crystal	symmetry	case	functional	remark	result
3C-SiC	F-43m	Ge on Si's site, with the pure elements as reservoirs	rev-vdW-DF2 with HSE06 band edges	not checked against measurements	formation energy for E_F in the middle of the band gap 1.45 eV; most stable charge state with the Fermi level at midgap 0.00 e
rhombohedral Sb2Te3	R-3m	La on Sb's site, with the pure elements as reservoirs	HSE06	an unsure finite-size correction; a hybrid suits this metal reservoir poorly; not checked against measurements	formation energy for E_F in the middle of the band gap -3.73 eV; most stable charge state with the Fermi level at midgap 0.00 e; ΔE_f(q = 0) with the Fermi energy at the VBM -3.73 eV
2H-WSe2	-	Mg_i, chemical potentials referenced to the elemental phases	rev-vdW-DF2 with HSE06 band edges	a lower state may be missing; not checked against measurements	formation energy for E_F in the middle of the band gap 0.90 eV; most stable charge state with the Fermi level at midgap 2 e
cubic TiSrO3	-	Cu_Ti, chemical potentials referenced to the elemental phases	r2SCAN with HSE06 band edges	not checked against measurements	formation energy for E_F in the middle of the band gap 9.02 eV; most stable charge state with the Fermi level at midgap -1 e
cubic Dy2O3	#206	Sn-on-Dy substitution, substitutional 8a site bonded to 6 O, mean bond length at the site 2.28 Å, atoms exchanged with the pure elemental phases	HSE06	the guest's 4f shell is frozen; not checked against measurements	formation energy for E_F in the middle of the band gap 4.89 eV; most stable charge state with the Fermi level at midgap 1 e; ΔE_f(q = +1) with the Fermi energy at the VBM 2.15 eV; ΔE_f(q = -1) with the Fermi energy at the VBM 10.43 eV
w-InN	-	Cl_i, chemical potentials referenced to the elemental phases	HSE06	an unsure finite-size correction; a lower state may be missing; not checked against measurements	formation energy for E_F in the middle of the band gap 2.46 eV; most stable charge state with the Fermi level at midgap 1 e; ΔE_f(q = +1) with the Fermi energy at the VBM 2.12 eV
orthorhombic ZrPbO3	-	Au_Zr, chemical potentials referenced to the elemental phases	r2SCAN with HSE06 band edges	not checked against measurements	formation energy for E_F in the middle of the band gap 10.13 eV; most stable charge state with the Fermi level at midgap -3 e
α-Ga2O3	R-3c	interstitial K, with the pure elements as reservoirs	HSE06	a lower state may be missing; not checked against measurements	formation energy for E_F in the middle of the band gap 5.25 eV; most stable charge state with the Fermi level at midgap 1 e; ΔE_f(q = +1) with the Fermi energy at the VBM 2.93 eV
rutile GeO2	P42/mnm, #136	Cr_i, chemical potentials referenced to the elemental phases	r2SCAN with HSE06 band edges	a lower state may be missing; an unsure finite-size correction; not checked against measurements	formation energy for E_F in the middle of the band gap 0.02 eV; most stable charge state with the Fermi level at midgap 3 e
ZrHfO4	P21, #4	W_Zr, ordered structure, atoms exchanged with the bulk elements	r2SCAN with HSE06 band edges	not checked against measurements	formation energy for E_F in the middle of the band gap 5.17 eV; most stable charge state with the Fermi level at midgap 2 e
sinoite (Si2ON2)	-	Re_Si, chemical potentials referenced to the elemental phases	rev-vdW-DF2 with HSE06 band edges	not checked against measurements	formation energy for E_F in the middle of the band gap 6.63 eV; most stable charge state with the Fermi level at midgap 0.00 e
B20 RuSi	-	F_i, chemical potentials referenced to the elemental phases	r2SCAN with HSE06 band edges	an unsure finite-size correction; a lower state may be missing; not checked against measurements	formation energy for E_F in the middle of the band gap 1.54 eV; most stable charge state with the Fermi level at midgap 1 e
CuAu-ordered AlGaAs2	P-4m2, #115	In_Ga, ordered structure, atoms exchanged with the bulk elements	r2SCAN with HSE06 band edges	not checked against measurements	formation energy for E_F in the middle of the band gap 0.24 eV; most stable charge state with the Fermi level at midgap 0.00 e
h-BN	P63/mmc	interstitial O, with the pure elements as reservoirs	r2SCAN+rVV10 with HSE06 band edges	a lower state may be missing; not checked against measurements	formation energy for E_F in the middle of the band gap 1.25 eV; most stable charge state with the Fermi level at midgap -1 e
zinc-blende CdS	F-43m	Cu on Cd's site, with the pure elements as reservoirs	HSE06	not checked against measurements	formation energy for E_F in the middle of the band gap 1.73 eV; most stable charge state with the Fermi level at midgap -1 e; ΔE_f(q = 0) with the Fermi energy at the VBM 1.78 eV; ΔE_f(q = -1) with the Fermi energy at the VBM 2.78 eV
InAl7N8	Cm	interstitial O, an ordered alloy, with the pure elements as reservoirs	HSE06	a lower state may be missing; not checked against measurements	formation energy for E_F in the middle of the band gap 0.81 eV; most stable charge state with the Fermi level at midgap 0.00 e; ΔE_f(q = +1) with the Fermi energy at the VBM -0.48 eV; ΔE_f(q = 0) with the Fermi energy at the VBM 0.81 eV; ΔE_f(q = -2) with the Fermi energy at the VBM 6.67 eV
C-type Y2O3	-	Ce_Y, 8a site, 6-fold coordinated by O, average neighbour distance 2.28 Å, with elemental reservoirs	rev-vdW-DF2 with HSE06 band edges	not checked against measurements	formation energy for E_F in the middle of the band gap 0.21 eV; most stable charge state with the Fermi level at midgap 1 e
GeSi3	P-4m2, #115	Co_i, ordered structure, atoms exchanged with the bulk elements	r2SCAN with HSE06 band edges	a lower state may be missing; not checked against measurements	formation energy for E_F in the middle of the band gap 1.36 eV; most stable charge state with the Fermi level at midgap 1 e
ZrO2	Pca21	interstitial Ti, with the pure elements as reservoirs	rev-vdW-DF2 with HSE06 band edges	a lower state may be missing; not checked against measurements	formation energy for E_F in the middle of the band gap 0.63 eV; most stable charge state with the Fermi level at midgap 3 e
2H-WS2	-	Ir_W, chemical potentials referenced to the elemental phases	HSE06	a hybrid suits this metal reservoir poorly; not checked against measurements	formation energy for E_F in the middle of the band gap 4.08 eV; most stable charge state with the Fermi level at midgap -1 e; ΔE_f(q = +1) with the Fermi energy at the VBM 3.85 eV; ΔE_f(q = 0) with the Fermi energy at the VBM 4.15 eV; ΔE_f(q = -1) with the Fermi energy at the VBM 4.87 eV
In4AsP3	P-43m	interstitial Al, an ordered alloy, with the pure elements as reservoirs	rev-vdW-DF2 with HSE06 band edges	a lower state may be missing; not checked against measurements	formation energy for E_F in the middle of the band gap 1.57 eV; most stable charge state with the Fermi level at midgap 2 e
cassiterite (SnO2)	-	H_i, chemical potentials referenced to the elemental phases	r2SCAN with HSE06 band edges	not checked against measurements	formation energy for E_F in the middle of the band gap -1.21 eV; most stable charge state with the Fermi level at midgap 1 e
cubic Sc2O3	Ia-3, #206	B_i, chemical potentials referenced to the elemental phases	rev-vdW-DF2 with HSE06 band edges	a lower state may be missing; not checked against measurements	formation energy for E_F in the middle of the band gap 0.36 eV; most stable charge state with the Fermi level at midgap 3 e
As2Se3	C2/m, #12	Na_As, 4i site, CN = 3 (Se), d_avg = 2.47 Å, each μ equal to that of the pure element	r2SCAN+rVV10 with HSE06 band edges	not converged with the cell's size; not checked against measurements	formation energy for E_F in the middle of the band gap -1.67 eV; most stable charge state with the Fermi level at midgap -2 e